First-principles data

[r2SCAN+rVV10 on rescaled rev-vdW-DF2 geometries] Co/Si-terminated CoSi(100) with one Si atom 3.0 Å below the surface replaced by Zr (remark: the same calculation in rev-vdW-DF2 missed its lab check on pure metals; the slab may have a lower magnetic state; the clean slab may be magnetic): E_sub (Zr replacing Si, solid Zr and Si as references) = 1.47 eV